First-principles data

Task: estimate the DFT (PBE) result for CsRbCoAs₂ (Cmcm).
Answer: formation energy per atom -0.28 eV/atom

Q: What does DFT (PBEsol) give for ZrIr₃Ge₄ (Pm)?
A: The volume is 16.4 A^3/atom.

Task: estimate the PET-MAD-S 1.6 (machine-learned potential) result for V₆AlSn (P3̄).
Answer: transverse wave speed cT in a polycrystalline solid 2.470 km/s and Debye temperature derived from elastic moduli 341.0 K

Task: estimate the r2SCAN meta-GGA result for CaSnO₃ (P4/mbm) (in the unit cell of CaZrO₃).
Answer: calculated bandgap 2.32 eV
Experimentally, unstrained CaSnO3 (orthorhombic perovskite) has a band gap of 4.4 eV.

Task: estimate the DFT-LDA result for wurtzite ZnSe (P63mc).
Answer: electron band mass 0.09 m_0
In experiments on ZnSe (cubic, F-43m), the electron mass is 0.16 m_e.

Task: estimate the r2SCAN meta-GGA result for NaRuFeP2 (C2).
Answer: volume 14.5 A^3/atom

Q: What does r2SCAN meta-GGA give for CaAl₂Sb (P4/mmm) (in the unit cell of CaIn₂Sb)?
A: The density of states N(E) averaged over approximately EF ± 0.2 eV is 0.445 states/eV per atom.

Task: estimate the r2SCANh result for tetragonal CsPbBr₃ (-3% [100] uniaxial strain).
Answer: calculated lowest direct band-gap energy E_dir 2.679 eV

Task: estimate the OFR2 result for Hf4Cr2IrRh (P4/mmm) (remark: doubtful: it includes the strain energy of another functional's geometry).
Answer: formation energy per atom -0.47 eV/atom

Q: What does GLLB-SC give for ordered PbSr₀.₅Ca₀.₅S₂ (P2/m)?
A: The mh* (harmonic average over directions) is 0.430 m_0.

Task: estimate the vdW-DF2 result for ZrCo₃Ge₄ (Pm).
Answer: calculated bandgap 0.00 eV

Q: What does BEEF-vdW give for LaAgPb₂Al (I4̄m2) (in the unit cell of LaAgGa₂Al)?
A: The density of states N(E) averaged over approximately EF ± 0.2 eV is 0.452 states/eV per atom.

Q: What does PET-OMAD-S (machine-learned potential) give for Mg₄La₂PtLi (Amm2)?
A: The bulk elastic modulus is 43 GPa.

Task: estimate the DFT (PBEsol) result for AgIn2Cl7 (R-3m).
Answer: volume 23.4 A^3/atom

Task: estimate the MACE-MPA-0 (machine-learned potential) result for Hf₄N₂AsS (P6̄m2) (remark: without LO-TO splitting).
Answer: top zone-centre optical mode 353 cm-1

Q: What does vdW-DF3-opt2 give for AsS₂ (P2₁)?
A: The formation energy per atom is -0.21 eV/atom.